First-principles data

## pristine Cu(111), reaction RuCp2 → C10H9Ru* + H* (by C-H scission; RuCp2 = bis(cyclopentadienyl)ruthenium) at a full inhibitor layer of ethanol (bound by EtOH → C2H5O* + ½ H2; 4.7 per nm²), less one molecule per cell,, 1.48 nm² cell
r²SCAN+rVV10 results
remark: not checked against measurements; an unconfirmed saddle; the inhibitors move aside, over an unknown barrier
transition-state energy (relative to the separated reactants): 0.93 eV
activation barrier (from the adsorbed state): 1.66 eV
shift of the transition-state energy by the inhibitor (inhibited less uninhibited surface, each at its best site): 0.71 eV

## aqueous reaction H3PO4 + Sn(OH)2(CH3)(OSn(OH)3) → Sn(OH)3(OP(O)(OH)2) + Sn(OH)3(CH3), undissociated molecules at 1 mol/L in pure water, no explicit solvent
r²SCAN-D4/SMD//B3LYP-D4 results
remark: checked against only a few measurements
Gibbs energy of reaction at 25 °C: -8.2 kJ/mol

## InGaZnO₄ quenched into the amorphous state at 270 K ps⁻¹, O atom (bonded to 2 In and 1 Zn; to 2 In and 2 Zn without the defect; 3.79 Å from the defect) at an O vacancy (charge 0; the missing O was bonded to 1 In, 1 Ga and 2 Zn; nearest metals Zn at 1.7 Å, Zn at 1.7 Å, Ga at 1.7 Å, In at 2.4 Å and In at 3.4 Å)
DFT (r2SCAN) results
remark: such values missed their lab check; a learned potential made the glass; includes a lasting rearrangement of the glass
quadrupole coupling C_Q of ¹⁷O: 5.09 MHz
field-gradient asymmetry η: 0.29

## the reaction AlH(CH3)* → Al(CH3)* + H* on Al-terminated RuAl(100)
rev-vdW-DF2 results
remark: this method missed its lab check
activation barrier from the adsorbed reactant: 0.91 eV

## In-Ga-Zn oxide (amorphous, 2:1:3 metal atomic ratio), Zn atom (bonded to 4 O; 3.94 Å from the defect) at an O vacancy holding two H (charge 0; as two H on metals; the missing O was bonded to 1 In, 1 Ga and 2 Zn; nearest metals Ga at 1.9 Å, Zn at 2.1 Å, Zn at 2.1 Å, In at 2.4 Å and Zn at 3.3 Å)
DFT (r2SCAN) results
remark: not checked against measurements; a learned potential made the glass; with the core hole its sign may differ
initial-state Zn 1s binding-energy shift (relative to its element's mean in the defect-free film): 0.79 eV
initial-state Zn 1s binding-energy shift (relative to the same atom without the defect): -0.02 eV

## tin–tantalum neutral-atom pair in isolation, lowest electronic state found, relative to the separate atoms
scalar-relativistic CCSD(T) results
remark: not checked against measurements; lacks spin-orbit coupling, which matters here
interaction energy (1.1 Å apart): 180.6 eV
interaction energy (1.2 Å apart): 118.8 eV
interaction energy (1.3 Å apart): 78.32 eV
interaction energy (1.4 Å apart): 51.69 eV
interaction energy (1.5 Å apart): 34.12 eV
interaction energy (1.8 Å apart): 8.642 eV

## gas-phase dissociative electron attachment e⁻ + WO2(NMe2)2 → WO(NMe2)2 + O⁻
ωB97M-V//ωB97X-D3(BJ) results
remark: not checked against measurements
thermochemical threshold energy at 0 K: 5.56 eV

## the reaction N2* → 2 N* on Ru(10-15)
rev-vdW-DF2 results
remark: this method missed its lab check
activation barrier from the adsorbed reactant: 0.57 eV
energy of the transition state relative to the gas-phase reactant: -0.48 eV

## CCCHO* + O* -> CCCO* + OH* on Rh (211)
harmonic transition-state theory on RPBE//rev-vdW-DF2 results
log10 of the forward rate constant in s⁻¹ (200 °C, per site at unit coverages): 0.4
log10 of the forward rate constant in s⁻¹ (300 °C, per site at unit coverages): 2.6
log10 of the forward rate constant in s⁻¹ (400 °C, per site at unit coverages): 4.1
log10 of the backward rate constant in s⁻¹ (300 °C, per site at unit coverages): -5.0

## Fd-3m Si with [Ga_Si] = 1.5×10²¹ cm⁻³ (3.12% of lattice sites), periodic array of neutral dopants, at the undoped r2SCAN lattice, no spin-orbit coupling
LAK on r²SCAN geometries results
remark: the same calculation in HSE06 missed its lab check
calculated change in the band gap (undoped host with as many holes in jellium): 0.032 eV
optical effective mass (undoped host with as many holes in jellium): 0.411 m_e
unscreened plasma energy (undoped host with as many holes in jellium): 2.28 eV

## wurtzite GaN (P63mc), Hf on Ga's site, in its lowest form at each charge
hybrid DFT (HSE06) results
remark: not checked against measurements
lowest principal value of the elastic dipole (positive if it expands the crystal) (charge +1, Fermi level at the valence band top): 5.2 eV
middle principal value of the elastic dipole (positive if it expands the crystal) (charge +1, Fermi level at the valence band top): 11.1 eV
highest principal value of the elastic dipole (positive if it expands the crystal) (charge +1, Fermi level at the valence band top): 11.1 eV

## a 2-atom Co cluster on Si(110), with one H on each top Si atom, lowest form found, including any reaction with the surface
r²SCAN+rVV10 results
remark: this method missed its lab check; it reacts with the surface, and a lower structure may well be missing
binding energy per atom against isolated adatoms (positive if bound): 0.39 eV
binding energy per atom against free atoms (positive if bound): 3.34 eV

## 4H-SiC, complex of F incorporated on the C sublattice and the Si vacancy, on the hexagonal site of Si and the quasi-cubic site of C, net spin 2 μB at charge +1 and 1 μB at charge 0, in a metastable form at charge 0
HISS + one-dimensional multiphonon theory with HSE06 coupling results
remark: from an extrapolated curve; other routes probably dominate; such values missed their lab check badly, and real capture can be far faster
direct multiphonon capture cross-section at 300 K (electron capture at charge +1): 4.7e-19 cm²

## gas-phase reaction PH3 → PH2 + H
r²SCAN-D4//PBE0-D3(BJ) results
reaction enthalpy at 298 K: 332.3 kJ/mol

## wurtzite BeO (#186), N incorporated on the O sublattice, charge -1
hybrid DFT (HSE06) results
on-site force constant of N (softest direction): 29.9 eV/Å²
on-site force constant of N (intermediate direction): 31.1 eV/Å²
on-site force constant of N (stiffest direction): 31.1 eV/Å²

## hydroxylated bixbyite-type In₂O₃(111) (3.4 bridging OH nm⁻²), band of the O-H stretch of OH bonded to three In (3 modes per cell) at the reacting site before the step O-H* + HfCl4 → O-HfCl3* + HCl, 1.8 nm² cell
rev-vdW-DF2 results
remark: such values missed their lab check in r2SCAN+rVV10
harmonic wavenumber (intensity-weighted mean): 3654 cm-1